VASP (PBE, k-mesh) gives OV (q = 0) in cubic (3C) SiC a zero-phonon transition energy of 1.070 eV, a Huang–Rhys parameter S of 1.25 and a radiative lifetime of 66.8 ns.
ΔSCF with r²SCAN (spin-purified singlet) predicts that hBN with C on B(0,0) B(1,1) N(0,0) and Be on B(1,0) at (+3, +3)% strain has a zero-phonon transition energy of 2.926 eV.
Our DFT code (PBE) gives VV⁰ in 3C-SiC with side C+C+C at (+0.8, +0.8, +2)% strain a zero-phonon transition energy of 1.109 eV, a Huang–Rhys parameter S of 0.964 and a Δμ$_{z}$ of -5.41 D.